Computed values

Rh, (111)-oriented slab, about 11 Å thick, with Ir for the outermost Rh by PBEsol → mean nearest-neighbour (NN) spacing 2.657 angstrom, thickness d from the bottommost to the topmost atom 8.691 angstrom, substituent–host nearest-neighbor distance in the film 2.652 angstrom
Zr3CN2(001) surface (I4/mmm), 14.0 Å film by PBE → mean nearest-neighbour (NN) spacing 2.272 angstrom, extent of the slab's atomic coordinates along the surface normal 11.67 angstrom, closest atom–atom distance 2.186 angstrom
TiGeSb(100) surface (P4/nmm), 9.2 Å film by PBEsol → mean nearest-neighbour (NN) spacing 2.696 angstrom, extent of the slab's atomic coordinates along the surface normal 7.445 angstrom, closest atom–atom distance 2.598 angstrom
CuI (P3m1), 2D sheet, 4 layers by PBE+D3(BJ) → mean nearest-neighbour (NN) spacing 2.607 angstrom, thickness d from the bottommost to the topmost atom 25.27 angstrom, avg. interlayer spacing 7.128 angstrom
Sb2SSeTe (R3m), 2D sheet, 1 layer by r²SCAN+D3(BJ) → mean nearest-neighbour (NN) spacing 2.820 angstrom, thickness d from the bottommost to the topmost atom 7.034 angstrom, lattice parameter a 4.049 angstrom
Ga3NAs2(11-20) surface (P3m1), 3.7 Å film by PBEsol → mean nearest-neighbour (NN) spacing 2.128 angstrom, extent of the slab's atomic coordinates along the surface normal 2.804 angstrom, closest atom–atom distance 1.867 angstrom
α-Ga(010) surface, 11.6 Å film by PBE → mean nearest-neighbour (NN) spacing 2.648 angstrom, extent of the slab's atomic coordinates along the surface normal 9.654 angstrom, closest atom–atom distance 2.598 angstrom
SnGe2STe2(010) surface (Cm), 6.3 Å film by PBE → mean nearest-neighbour (NN) spacing 2.630 angstrom, extent of the slab's atomic coordinates along the surface normal 4.317 angstrom, closest atom–atom distance 2.198 angstrom
ordered In0.5Ga0.5Se (P3m1), 2D sheet, 3 layers by PBE+D3(BJ) → mean nearest-neighbour (NN) spacing 2.572 angstrom, thickness d from the bottommost to the topmost atom 21.43 angstrom, avg. interlayer spacing 8.152 angstrom
ordered Hg0.5Zn0.5S(11-20) surface (P3m1), 7.9 Å film by PBEsol → mean nearest-neighbour (NN) spacing 2.330 angstrom, extent of the slab's atomic coordinates along the surface normal 6.599 angstrom, closest atom–atom distance 2.248 angstrom
Sn2Pt2S4TeSe3, sheet by PBEsol → mean nearest-neighbour (NN) spacing 2.480 angstrom, thickness d from the bottommost to the topmost atom 3.360 angstrom, lattice parameter a 7.387 angstrom, unit-cell parameter b 12.72 angstrom, average distance d_avg from Se to the 3 nearest atoms 2.627 angstrom, average distance d_avg from Te to the 3 nearest atoms 2.796 angstrom
ZnCl2 (P42/nmc), 2D sheet, 2 layers by PBE+D3(BJ) → mean nearest-neighbour (NN) spacing 2.289 angstrom, thickness d from the bottommost to the topmost atom 8.233 angstrom, avg. interlayer spacing 5.459 angstrom
beta-Ga2Se3(010) surface (Cc), 6.0 Å film by PBE → mean nearest-neighbour (NN) spacing 2.387 angstrom, extent of the slab's atomic coordinates along the surface normal 4.127 angstrom, closest atom–atom distance 2.354 angstrom
Cd2SeTe (P3m1), (11-20) surface, 6.8 Å film by PBE → mean nearest-neighbour (NN) spacing 2.679 angstrom, extent of the slab's atomic coordinates along the surface normal 5.068 angstrom, closest atom–atom distance 2.603 angstrom
CaBi2 (Cmcm), (001) surface, 9.0 Å film by PBEsol → mean nearest-neighbour (NN) spacing 3.114 angstrom, extent of the slab's atomic coordinates along the surface normal 6.862 angstrom, closest atom–atom distance 3.015 angstrom
YGe3(001) surface (Cmcm), 9.7 Å film by r²SCAN → mean nearest-neighbour (NN) spacing 2.600 angstrom, extent of the slab's atomic coordinates along the surface normal 8.119 angstrom, closest atom–atom distance 2.451 angstrom
CoOsSb4(110) surface (P2/m), 8.5 Å film by LDA → mean nearest-neighbour (NN) spacing 2.474 angstrom, extent of the slab's atomic coordinates along the surface normal 6.561 angstrom, closest atom–atom distance 2.440 angstrom
rutile TiO2(100) surface (P42/mnm), 9.2 Å film by PBEsol → mean nearest-neighbour (NN) spacing 1.843 angstrom, extent of the slab's atomic coordinates along the surface normal 8.792 angstrom, closest atom–atom distance 1.823 angstrom
HgCd2SSe2(100) surface (Imm2), 4.3 Å film by PBEsol → mean nearest-neighbour (NN) spacing 2.514 angstrom, extent of the slab's atomic coordinates along the surface normal 3.200 angstrom, closest atom–atom distance 2.442 angstrom
Pb2CGe(11-20) surface (R3m), 6.6 Å film by PBEsol → mean nearest-neighbour (NN) spacing 2.251 angstrom, extent of the slab's atomic coordinates along the surface normal 5.111 angstrom, closest atom–atom distance 1.884 angstrom
ordered Sn0.75Si0.25(110) surface (I-42d), 11.2 Å film by PBEsol → mean nearest-neighbour (NN) spacing 2.728 angstrom, extent of the slab's atomic coordinates along the surface normal 9.367 angstrom, closest atom–atom distance 2.688 angstrom
MgW (Cmmm), (100) surface, 8.4 Å film by PBE → mean nearest-neighbour (NN) spacing 2.697 angstrom, extent of the slab's atomic coordinates along the surface normal 7.166 angstrom, closest atom–atom distance 2.579 angstrom
MoFe2B4 (Immm), (001) surface, 6.2 Å film by PBEsol → mean nearest-neighbour (NN) spacing 1.937 angstrom, extent of the slab's atomic coordinates along the surface normal 4.547 angstrom, closest atom–atom distance 1.793 angstrom
zinc-blende FeN(110) surface, 7.4 Å film by PBEsol (remark: doubtful) → mean nearest-neighbour (NN) spacing 1.767 angstrom, extent of the slab's atomic coordinates along the surface normal 6.039 angstrom, closest atom–atom distance 1.728 angstrom
FeB-type TiSi(010) surface, 3.6 Å film by PBE → mean nearest-neighbour (NN) spacing 2.489 angstrom, extent of the slab's atomic coordinates along the surface normal 2.116 angstrom, closest atom–atom distance 2.399 angstrom
ordered TiSi0.5Ge0.5(110) surface (P2/m), 6.8 Å film by PBE → mean nearest-neighbour (NN) spacing 2.590 angstrom, extent of the slab's atomic coordinates along the surface normal 5.122 angstrom, closest atom–atom distance 2.524 angstrom
WGeSi (I4mm), (110) surface, 4.6 Å film by PBE → mean nearest-neighbour (NN) spacing 2.541 angstrom, extent of the slab's atomic coordinates along the surface normal 3.030 angstrom, closest atom–atom distance 2.487 angstrom
L11 PtCo(11-20) surface, 5.4 Å film by PBE → mean nearest-neighbour (NN) spacing 2.505 angstrom, extent of the slab's atomic coordinates along the surface normal 4.019 angstrom, closest atom–atom distance 2.455 angstrom
chalcopyrite InAgS2(110) surface, 4.1 Å film by PBEsol → mean nearest-neighbour (NN) spacing 2.409 angstrom, extent of the slab's atomic coordinates along the surface normal 2.965 angstrom, closest atom–atom distance 2.395 angstrom
AuAg3 (P63/mmc), (0001) surface, 9.4 Å film by PBEsol → mean nearest-neighbour (NN) spacing 2.857 angstrom, extent of the slab's atomic coordinates along the surface normal 7.022 angstrom, closest atom–atom distance 2.856 angstrom
GeP3(10-11) surface (R-3m), 15.4 Å film by PBEsol → mean nearest-neighbour (NN) spacing 2.285 angstrom, extent of the slab's atomic coordinates along the surface normal 12.76 angstrom, closest atom–atom distance 2.213 angstrom
MnP-type IrSi(100) surface, 11.1 Å film by PBE → mean nearest-neighbour (NN) spacing 2.393 angstrom, extent of the slab's atomic coordinates along the surface normal 10.03 angstrom, closest atom–atom distance 2.360 angstrom